Calculated properties

According to r²SCAN+rVV10, the band of the Mo-C stretch of CH3 bonded to Mo and Si (mixed with the skeletal bend at Si bonded to three C and three Mo; one mode per cell) at the reacting site before the step F* + SiMe3* → SiMe3F (earlier: SiMe3F dissociates at its bond to F) on uncovered (110) face of molybdenum (computational cell 1.1 nm² in area) (remark: such values missed their lab check in r2SCAN+rVV10) has a harmonic wavenumber of 336 cm^-1 and a harmonic frequency with H replaced by D of 293 cm^-1.